DFT results

ωB97X-D3(BJ) (ωB97X-V for some structures) gives an intermediate of the gas-phase ligand exchange MoF5 + BH3 → MoHF4 + BH2F (doublet, with both the old and the new bonds) a ΔS(298 K, 1 bar) relative to separated reactants of -154.3 J/(mol K).